| Crystal | Space group | Case | Theory | Remark | Result |
|---|---|---|---|---|---|
| Hf$_{0.5}$Zr$_{0.5}$O$_{2}$, polar orthorhombic Pca21 structure, O sublattice 1.56% vacant with no charge compensation | - | (111) film at 0% biaxial strain, one quasi-random Hf16Zr16O63 cell, uniform polarization reversal with the polar and spacer layers swapping roles | DFT-LDA | the same calculation in r2SCAN+rVV10 missed its lab check; real films switch at far lower fields | forward-switching intrinsic E$_{c}$, from the steepest gradient of the energy–polarization path 14.8 MV/cm; theoretical intrinsic coercivity from the steepest slope of the polarization-reversal path, backward 12.1 MV/cm |
| bare Pt(111) surface | - | N atom (in C6H18N3Si; bonded to 2 C and Si) of reacted SiH(NMe2)3 (split into C6H18N3Si (on Pt) and H (on Pt)), coverage 0.94 per nm² | PBEsol ΔSCF on r2SCAN+rVV10 geometries | its lab check passed, but had no case like this; other products may be lower; the hole is probably overscreened in this small cell | N 1s core-level binding energy relative to E$_{F}$ (calibrated against one experimental peak) 398.52 eV |
| HCN on the (101) face of Al/Cu-terminated θ-CuAl$_{2}$ | - | - | RPBE//rev-vdW-DF2 | the same calculation in rev-vdW-DF2 missed its lab check on binding energies | ΔG of adsorption at 200 °C and a pressure of 10 Pa, harmonic adsorbate model 0.62 eV; ΔG of adsorption at 300 °C and a pressure of 10 Pa, harmonic adsorbate model 0.88 eV; ΔG of adsorption at 400 °C and a pressure of 10 Pa, harmonic adsorbate model 1.14 eV |
| 4H-silicon carbide | P6$_{3}$mc | complex of boron replacing silicon and beryllium replacing silicon (B$_{Si}$–Be$_{Si}$), 4H polytype, charge -1, C1 symmetry, local vibrational mode: the highest of 3, mainly a stretch of C-B | RPBE at r2SCAN's lattice | may lie within the host's longitudinal optical band | vibrational frequency in the harmonic approximation 957 cm⁻¹ |
| amorphous HfO$_{2}$ surface with OH at an areal density of 6.7 nm⁻² | - | C atom (bonded to 3 H and N; one of 8 alike) of intact adsorbed Mo(NMe2)4, coverage 0.84 per nm² | HSE06 ΔSCF on r2SCAN+rVV10 geometries | not checked against measurements; one small patch, and a learned potential made the glass; a lower magnetic state wasn't used; at best metastable, as a reacted form is lower | C 1s XPS binding-energy shift relative to C bonded to 3 H and N in gaseous tetrakis(dimethylamino)molybdenum -0.64 eV |
| W | Im-3m | randomly placed V atoms on W sites, 6.0 per 100 lattice sites | GGA-PBEsol | - | root-mean-square displacement of atoms from their ideal lattice positions 0.01 Å; largest principal strain against the perfect crystal at equal volume, in any cell, uncertain by up to 2 points 0.1 % |
| Ga-Zn-O in the amorphous phase (Ga:Zn at. ratio 5:1) | - | Ga atom (bonded to 4 O; 3.21 Å from the defect) at interstitial H (charge -1; as a hydroxyl; nearest metals Ga at 2.3 Å, Ga at 2.4 Å, Ga at 2.6 Å, Ga at 2.7 Å and Zn at 3.1 Å) | r²SCAN | such values missed their lab check; a learned potential made the glass; metals trap two of the electrons | ⁷¹Ga quadrupolar coupling constant C_Q 24.1 MHz; EFG tensor asymmetry 0.29 |
| Ti(0001) with a terrace I coverage of 3.4 nm⁻² | - | etch step *TiI3 + *I → TiI4(g) (the Ti is an adatom, and takes I from the terrace), 1.19 nm² cell | r2SCAN+rVV10 | not checked against measurements; other bonds change too; r2SCAN+rVV10's magnetism here may be an artefact; the reference surface isn't in its lowest form | product desorption energy 6.13 eV |
| OsAl | Pm-3m | vacancy-mediated vanadium diffusion, starting from V on Os's site and a vacancy of Os, whose lowest pair has V moved to Al's site, rich limits set by the pure elements or spontaneous vacancies, ignoring other compounds | RPBE on r2SCAN geometries | the same calculation in r2SCAN missed its lab check; an upper bound; diffusion in real samples may be far faster | Q with thermal equilibrium vacancies (Os-rich limit) 3.46 eV; Q with thermal equilibrium vacancies (Al-rich limit) 2.73 eV |
| one Ar atom on free-standing monolayer 1H-MoS2 with a vacancy of one Mo and three of its S neighbours (cut from the upper face) | - | at the transition state for passing through | rev-vdW-DF2 on r2SCAN+rVV10 geometries | the defect has reconstructed, with an atom moved to another site | largest opposing on-site moment, absolute value inside the PAW augmentation sphere 0.08 Bohr magnetons; magnitude of the largest atomic moment in its PAW sphere 0.08 Bohr magnetons |
| diamond cubic Si | Fd-3m | Au on Si's site next to C on Si's site, in its lowest form at each charge | HSE | the spin is unsure | (0/-1) charge transition level above the VBM at -1.5% hydrostatic volume change 0.617 eV; (0/-1) charge transition level above the VBM at +1.5% hydrostatic volume change 0.610 eV; charge transition level ε(0/-1) relative to the VBM at -2% biaxial strain in the (001) plane, most favorable defect orientation 0.654 eV; charge transition level ε(0/-1) relative to the VBM at +2% biaxial strain in the (001) plane, most favorable defect orientation 0.553 eV; thermodynamic transition level (0/-1) relative to the valence band maximum, uniaxial stress along [110] giving -1% strain, energetically preferred orientation 0.611 eV; thermodynamic transition level (0/-1) relative to the valence band maximum, uniaxial stress along [110] giving +1% strain, energetically preferred orientation 0.591 eV |
| gaseous RhCl2(NH2) | - | name: amidodichlororhodium | binary-encounter-Bethe (BEB) theory on G0W0 levels//ωB97X-D3(BJ) | not checked against measurements; a ground state's spin is unsure | peak electron-impact TICS 15.9 Å²; electron energy at the ionization cross section maximum 73 eV |
| Zr diffusion along the Σ5 (210)[001] symmetric tilt grain boundary in fcc Rh | - | - | GGA-PBEsol | the same calculation in r2SCAN missed its lab check | ΔE for moving the solute from its most stable bulk Rh site to the segregation site (negative = downhill) -0.73 eV |
| interstitial N in the subsurface of Si-terminated tetragonal WSi$_{2}$(112) | - | the most weakly bound atom of an adsorbed layer of 9.7 N atoms/nm² (8 per cell), with the others left on the surface, most stable site 2.15 to 4.3 Å deep | r2SCAN+rVV10 on rescaled rev-vdW-DF2 geometries | the same calculation in rev-vdW-DF2 missed its lab check on pure metals; the layer reconstructs the surface, and other reconstructions may be lower; reference state: metastable, as a structure with one of the layer's atoms under the surface lies lower | energy relative to the adsorbed state N* 2.84 eV |
| CH3Cl adsorbed on Al-terminated Ni2Al3(10-11) | - | - | r2SCAN+rVV10//rev-vdW-DF2 | the same calculation in rev-vdW-DF2 missed its lab check | adsorption energy, with more negative values meaning stronger binding -0.49 eV; formation energy w.r.t. CH$_{4}$(g) + HCl(g) + H$_{2}$(g) 0.45 eV |
| WC (tungsten carbide) | P-6m2 | Y impurity, rich limits set by the pure elements or spontaneous vacancies, ignoring other compounds | r²SCAN | this method missed its lab check; may not be converged with the cell's size; this route is in doubt | activation energy for W-vacancy-mediated diffusion at equilibrium under W-rich conditions, referenced to the most stable site 9.30 eV; Q (V_W mechanism, equilibrium, C-rich, from the most stable site) 8.83 eV |
| α-Al$_{2}$O$_{3}$(0001) (hydroxylated, bridging OH: 15.3 nm⁻²) | - | band of the rock of CH3 bonded to Al (the 2nd highest in wavenumber of 3 such; 4 modes per cell) at the reacting site after the step O-SiMe3* + Al2Me6 → O-Al2Me5* + SiMe4 (earlier: SiMe3(NMe2) binds at O-H and loses NMe2 as HNMe2), 1.4 nm² cell | rev-vdW-DF2 | such values missed their lab check in r2SCAN+rVV10; the product may have lower forms | intensity-weighted band center in the harmonic approximation 721 cm⁻¹ |
| free-standing (110)-cut membrane of rutile-structured SnO$_{2}$ (P42/mnm) comprising 6 cationic layers | - | 2×1 cell, bare, doped with 2 In for Sn and 1 O vacancy per 43 Å² cell, dopants in the middle layers | one-shot HSE06 on r2SCAN+rVV10 orbitals and geometries | not checked against measurements; the k-mesh can miss a band edge | mean IE of the two faces 8.64 eV; electron affinity χ (two-surface average) 6.43 eV; calculated E$_{g}$ (counting any surface states) 2.21 eV |
| gas-phase dissociative ionization e⁻ + Se(OiPr)2 → Se(OiPr) + OiPr⁺ (rearranged) + 2 e⁻ | - | - | ωB97M-V//ωB97X-D3(BJ) | not checked against measurements | 0 K thermochemical threshold energy 8.01 eV |
| cubic Y2O3 | Ia-3 | N on O's site next to a vacancy of Y, charge +1, C1 symmetry | RPBE at r2SCAN's lattice | the defect has a further local mode, which wasn't calculated | average distance between the defect N atom and 2 neighboring O atoms 1.383 Å |
| CHOH on Cp-precovered Ru(10-15) (1.8 Cp/nm²) | - | 1.69 nm² cell | optB88-vdW//rev-vdW-DF2 | the same calculation in rev-vdW-DF2 missed its lab check on clean surfaces | formation energy w.r.t. CH$_{4}$(g) + H$_{2}$O(g) + H$_{2}$(g) 0.78 eV |
| gas-phase abstraction reaction of F atoms with Ga(CH$_{3}$)$_{3}$ to give Ga(CH$_{2}$)(CH$_{3}$)$_{2}$ and HF | - | - | transition-state theory with Eckart tunneling on r2SCAN-D4//ωB97X-D3(BJ) | in ωB97M-V at 300 °C it's limited by collisions, so only an upper bound; overstated, as the saddle lies below the reactants; the pair may be trapped as a complex | log10 k at 100 °C (high-pressure limit, k in cm³ molecule⁻¹ s⁻¹) -9.3; log10 k at 200 °C (high-pressure limit, k in cm³ molecule⁻¹ s⁻¹) -9.2; log10 k at 300 °C (high-pressure limit, k in cm³ molecule⁻¹ s⁻¹) -9.2; log10 k at 400 °C (high-pressure limit, k in cm³ molecule⁻¹ s⁻¹) -9.1 |
| NiSi (nickel monosilicide) | Pnma | freestanding 1.28-nm-thick (100)-oriented thin film, 20 atomic layers, both faces Si-terminated and cut 0.87 Å above the next Ni layer, with 5.4 O atoms/nm² adsorbed in an ordered layer on the top face, 300 K, current along [001] | PBEsol on rescaled r2SCAN geometries | not checked against measurements | conductance per unit width in the ballistic limit 5.17 G₀/nm; area-specific ballistic conductance G$_{bal}$/A 0.314 ×10¹⁵ S/m²; per-area ballistic conductance ratio (G/A)/(G/A)_bulk 0.614; conductivity normalised by its bulk value at the same constant τ 0.325; G$_{bal}$/G$_{bal}$,clean along the same crystal direction 0.811 |
| clean silver (111) surface | - | ordered monolayer of the alkyne C12H5F17 (R-C≡CH → RCC* + ½ H2, R = 1H,1H,2H,2H-perfluorodecyl), 3.47 molecules per nm², 1 per cell | rev-vdW-DF2 | this kind of calculation missed its lab check; such tilts were far too large | tail tilt angle θ from the surface normal 36 ° |